Q: What does r²SCAN give for FeLaSi2 (Cmcm, No. 63) (remark: In frozen waves, with the same functional and other k-points, the mode nearest to the one at 158 cm⁻¹ lies at 147, so that frequency is doubtful)?
A: The relative change in cell parameter a (%) for a relative volume change of 1% is 0.34, the per cent change in b-axis length for a unit-cell volume change of 1 per cent is 0.36 and the percent expansion of the c axis for 1% volume expansion is 0.30.

Q: What does r²SCAN give for D022 Ni3V?
A: The relative change in cell parameter a (%) for a relative volume change of 1% is 0.34 and the percent expansion of the c axis for 1% volume expansion is 0.33.

Q: What does r²SCAN+U+rVV10 give for MnO8Re2 (C2/m, No. 12)?
A: The relative change in cell parameter a (%) for a relative volume change of 1% is 0.16, the per cent change in b-axis length for a unit-cell volume change of 1 per cent is 0.00 and the percent expansion of the c axis for 1% volume expansion is 0.84.

Q: What does r²SCAN give for PRuS (P21/c, No. 14)?
A: The relative change in cell parameter a (%) for a relative volume change of 1% is 0.35, the per cent change in b-axis length for a unit-cell volume change of 1 per cent is 0.30 and the percent expansion of the c axis for 1% volume expansion is 0.33.